First-principles data

decomposition of surface-bound (CH3)3CNH to surface-bound (CH3)3CN and hydrogen adatom on Mo(111) | optB88-vdW//rev-vdW-DF2 (remark: not checked against measurements) | energy change of the surface reaction, each species adsorbed on its own -0.13 eV
SiO2(101) (α-cristobalite) with a surface hydroxyl density of 4.9 nm⁻² in the form of single silanols, etch step (*CH2)(*O)2SiF + HF(g) → (*O)2SiF2 + *CH3 (HF breaking the Si-C back bond; CH2 in place of one of the site's O neighbours), in-plane supercell area: 1.63 nm2 | ωB97M-V//r2SCAN+rVV10 with a CCSD(T) cluster correction (remark: not checked against measurements) | adsorption energy before reaction (negative if bound) -0.62 eV | energy of reaction, separated reactants to product -0.58 eV
freestanding (-101)-oriented monoclinic HfO2 (P21/c) thin film with a thickness of 8 cation layers, pristine surface, (1×2) cell | one-shot HSE06 on r2SCAN+rVV10 orbitals and geometries (remark: not checked against measurements; the k-mesh can miss a band edge) | IP (average of both sides) 7.66 eV | electron affinity χ (two-surface average) 1.90 eV | calculated bandgap (counting any surface states) 5.76 eV
P42/nmc HfO2 containing 6.25 cation% Al, 6.25 cation% Y and compensating vacancies on 3.12% of O sites, no applied stress, one SQS realization with cell contents Hf28Al2Y2O62 | DFT (LDA) (remark: the same calculation in r2SCAN+rVV10 missed its lab check; the tetragonal cell is distorted, and is tetragonal only on average) | mean static k value at fixed strain 27.2 | lowest principal low-frequency permittivity at constant strain, electronic plus ionic 23.3 | ε_2^S (static, ε_1^S ≤ ε_2^S ≤ ε_3^S, principal values) 25.5 | largest principal static dielectric constant at fixed strain 32.6
amorphous InGaZnO4 of low density (4.75 g/cm³), In atom (bonded to 5 O; to 4 O without the defect; 2.84 Å from the defect) at interstitial H (charge +1; as a hydroxyl; nearest metals Ga at 2.5 Å, Ga at 2.7 Å, In at 2.8 Å, Ga at 3.3 Å and Ga at 3.9 Å) | LAK on r2SCAN geometries (remark: such values missed their lab check, which had only other elements; a learned potential made the glass; includes a lasting rearrangement of the glass) | ¹¹⁵In NQCC (C_Q) 152 MHz
YNiAl2 in Cmcm, r2SCAN structure, axes a < c < b | PBEsol + Boltzmann transport with a constant mean free path (remark: the same calculation in r2SCAN missed its lab check; so anisotropic that a polycrystal's value can lie far from the mean) | apparent carrier density 1/(e·abs(⟨R_H⟩)) at 295 K 2.67 ×10²² cm⁻³ | 295 K Hall mobility per nm of MFP 1.34 cm2/V·s
gaseous Be(BH4)2 in the saturated vapor over solid Be(BH4)2, structural motif: chains, space group: I41cd, formula units per primitive cell: 8 | r2SCAN-D4//rev-vdW-DF2 (remark: the same calculation in rev-vdW-DF2 missed its lab check on differences between like compounds; melting and decomposition are ignored) | vapour-phase mole fraction at the temperature where the vapour pressure reaches 1 Torr 1
Si(OH)3-H + CH3CO3H reaction (Si–H oxidation, aqueous), extra explicit H2O: 3, etchant: 1 mol/L, reaction type: multistep oxidation | ωB97M-V/SMD//B3LYP-D4 (remark: this method missed its lab check; the change with temperature is unreliable; probably too high, as this functional overestimates saddles with a long O-O bond) | largest free energy barrier at 80 °C measured from the reactants or any preceding minimum 113.4 kJ/mol | decadic logarithm of the Eyring–Polanyi rate per bond in s⁻¹ at 80 °C with etchant at 1 mol dm⁻³ -3.9